formula, case, method, remark, result
amorphous In-Ga-Zn oxide (In:Ga:Zn = 1:2:1), "O atom (of a hydroxyl; neighbours Ga at 1.89 Å (which has 4 O), Ga at 1.99 Å (5 O); H at 0.980 Å; 0.98 Å from the defect) at interstitial H (charge -1; as a hydroxyl; nearest metals Ga at 2.4 Å, Ga at 2.4 Å, In at 2.8 Å, Ga at 2.9 Å and Ga at 3.0 Å)", r2SCAN meta-GGA, "such values missed their lab check; a learned potential made the glass; it may ionize in a larger cell; metals trap two of the electrons, and in HSE06 such forms are almost never as stable as charge +1; includes a lasting rearrangement of the glass", ¹⁷O C_Q 8.15 MHz; electric-field-gradient (EFG) asymmetry η 0.40
amorphous In-Ga oxide (In:Ga = 2:1), "O atom (bonded to 2 In and 2 Ga; 3.86 Å from the defect) at an O vacancy (charge +2; the missing O was bonded to 1 In and 2 Ga; nearest metals Ga at 2.1 Å, Ga at 2.2 Å, In at 2.3 Å, Ga at 3.2 Å and In at 3.5 Å)", r2SCAN meta-GGA, such values missed their lab check; a learned potential made the glass, ¹⁷O C_Q -2.20 MHz; electric-field-gradient (EFG) asymmetry η 0.62
non-crystalline Ga-Zn oxide of metal composition Ga:Zn = 5:1, "O atom (bonded to 3 Ga at 1.83 to 1.89 Å) (the lower in coupling of 2 such), defect-free, quenched sample 8", r2SCAN meta-GGA, such values missed their lab check; a learned potential made the glass, ¹⁷O C_Q 6.11 MHz; electric-field-gradient (EFG) asymmetry η 0.39
amorphous In-Ga-Zn oxide (In:Ga:Zn = 1:3:2), "O atom (bonded to 2 Ga and 1 Zn; 3.79 Å from the defect) at an O vacancy (charge +2; the missing O was bonded to 2 Ga and 1 Zn; nearest metals Ga at 1.9 Å, Zn at 2.6 Å, Ga at 2.6 Å, Ga at 3.3 Å and Zn at 3.4 Å)", HSE06 on r²SCAN geometries, such values missed their lab check; a learned potential made the glass, ¹⁷O C_Q 6.06 MHz
non-crystalline In-Zn oxide of metal composition In:Zn = 5:1, "O atom (bonded to 3 In at 2.10 to 2.13 Å), defect-free, quenched sample 6", HSE06 on r²SCAN geometries, such values missed their lab check; a learned potential made the glass, ¹⁷O C_Q 4.51 MHz
"a-InGaZnO4 (low density, 4.75 g/cc)", "O atom (bonded to 2 In and 1 Ga; to 2 In, 1 Ga and 1 Zn without the defect; 3.17 Å from the defect) at an O vacancy with one H 4.1 Å away (charge +1; as H on metal; the missing O was bonded to 2 Ga and 1 Zn; the metals nearest to the vacant site are Zn at 2.0 Å, Ga at 2.5 Å, Ga at 3.3 Å, In at 3.6 Å and In at 3.7 Å)", r2SCAN meta-GGA, such values missed their lab check; a learned potential made the glass; includes a lasting rearrangement of the glass, ¹⁷O C_Q 4.30 MHz; electric-field-gradient (EFG) asymmetry η 0.29
non-crystalline In-Zn oxide of metal composition In:Zn = 1:2, "O atom (bonded to 1 In and 3 Zn; 3.81 Å from the defect) at an O vacancy (charge +2; the missing O was bonded to 2 In and 2 Zn; nearest metals In at 2.4 Å, In at 2.4 Å, Zn at 2.5 Å, Zn at 2.5 Å and Zn at 2.8 Å)", r2SCAN meta-GGA, such values missed their lab check; a learned potential made the glass; includes a lasting rearrangement of the glass, ¹⁷O C_Q -2.10 MHz; electric-field-gradient (EFG) asymmetry η 0.70
non-crystalline In-Zn oxide of metal composition In:Zn = 1:1, "O atom (bonded to 2 In and 1 Zn at 1.94 to 2.21 Å), defect-free, quenched sample 6", HSE06 on r²SCAN geometries, such values missed their lab check; a learned potential made the glass, ¹⁷O C_Q 4.48 MHz
amorphous In-Ga-Zn oxide (In:Ga:Zn = 3:2:1), "O atom (bonded to 3 In and 1 Zn; 3.18 Å from the defect) at an O vacancy holding two H (charge 0; as two H on metals; the missing O was bonded to 1 In, 1 Ga and 1 Zn; nearest metals Ga at 1.8 Å, Zn at 1.9 Å, In at 2.2 Å, Ga at 3.2 Å and Ga at 3.5 Å)", r2SCAN meta-GGA, such values missed their lab check; a learned potential made the glass, ¹⁷O C_Q 2.21 MHz; electric-field-gradient (EFG) asymmetry η 0.86
amorphous In-Ga-Zn oxide (In:Ga:Zn = 10:1:1), "O atom (bonded to 4 In; 2.97 Å from the defect) at an O vacancy (charge 0; the missing O was bonded to 3 In; nearest metals In at 2.1 Å, In at 2.2 Å, In at 2.8 Å, In at 3.6 Å and In at 3.6 Å)", LAK on r²SCAN geometries, such values missed their lab check; a learned potential made the glass; it may ionize in a larger cell; includes a lasting rearrangement of the glass, ¹⁷O C_Q -2.15 MHz
non-crystalline In-Ga oxide of metal composition In:Ga = 1:1, "O atom (bonded to 3 In and 1 Ga; to 2 In and 1 Ga without the defect; 2.85 Å from the defect) at an O vacancy holding two H (charge +2; as one H on metal and a hydroxyl; the missing O was bonded to 3 In and 1 Ga; nearest metals In at 2.0 Å, In at 2.2 Å, Ga at 2.4 Å, In at 2.8 Å and In at 3.8 Å)", HSE06 on r²SCAN geometries, such values missed their lab check; a learned potential made the glass, ¹⁷O C_Q 2.68 MHz
non-crystalline In-Ga oxide of metal composition In:Ga = 1:2, "O atom (bonded to 3 In; 4.00 Å from the defect) at interstitial H (charge -1; as H on metal; nearest metals Ga at 1.7 Å, In at 1.9 Å, Ga at 3.1 Å, Ga at 3.2 Å and In at 3.2 Å)", r2SCAN meta-GGA, such values missed their lab check; a learned potential made the glass; usually not the lowest form at this charge; includes a lasting rearrangement of the glass, ¹⁷O C_Q 3.31 MHz; electric-field-gradient (EFG) asymmetry η 0.20
amorphous Ga-Zn oxide (Ga:Zn = 1:5), "O atom (of a hydroxyl; neighbours Zn at 2.01 Å (which has 4 O), Zn at 2.06 Å (4 O), Zn at 2.10 Å (4 O); H at 0.968 Å; 0.97 Å from the defect) at interstitial H (charge +1; as a hydroxyl; nearest metals Zn at 2.6 Å, Zn at 2.6 Å, Zn at 2.7 Å, Zn at 3.1 Å and Ga at 3.4 Å)", LAK on r²SCAN geometries, such values missed their lab check; a learned potential made the glass; includes a lasting rearrangement of the glass, ¹⁷O C_Q -6.52 MHz; electric-field-gradient (EFG) asymmetry η 0.27
amorphous In-Ga-Zn oxide (In:Ga:Zn = 2:3:1), "O atom (bonded to 3 Ga; 3.60 Å from the defect) at interstitial H (charge -1; as a hydroxyl; nearest metals In at 2.3 Å, Ga at 2.5 Å, Ga at 2.6 Å, Ga at 2.7 Å and Zn at 3.0 Å)", r2SCAN meta-GGA, "such values missed their lab check; a learned potential made the glass; metals trap two of the electrons, and in HSE06 such forms are almost never as stable as charge +1; includes a lasting rearrangement of the glass", ¹⁷O C_Q 4.56 MHz; electric-field-gradient (EFG) asymmetry η 0.57
amorphous In-Zn oxide (In:Zn = 1:5), "O atom (neighbours Zn at 1.95 Å (which has 4 O), Zn at 1.95 Å (4 O), Zn at 2.03 Å (5 O), Zn at 2.29 Å (4 O); 3.33 Å from the defect) at an O vacancy holding one H (charge +1; as H on metal; the missing O was bonded to 1 In and 3 Zn; nearest metals Zn at 2.1 Å, Zn at 2.2 Å, Zn at 2.4 Å, In at 2.4 Å and Zn at 3.1 Å)", r2SCAN meta-GGA, such values missed their lab check; a learned potential made the glass, ¹⁷O C_Q -3.52 MHz; electric-field-gradient (EFG) asymmetry η 0.70
amorphous In-Ga-Zn oxide (In:Ga:Zn = 5:1:3), "O atom (bonded to 1 Ga and 2 Zn; to 1 Ga and 3 Zn without the defect; 3.13 Å from the defect) at interstitial H (charge -1; as H on metal; nearest metals In at 1.8 Å, In at 1.9 Å, Zn at 2.8 Å, Ga at 2.9 Å and Zn at 3.2 Å)", r2SCAN meta-GGA, such values missed their lab check; a learned potential made the glass; usually not the lowest form at this charge, ¹⁷O C_Q 4.15 MHz; electric-field-gradient (EFG) asymmetry η 0.66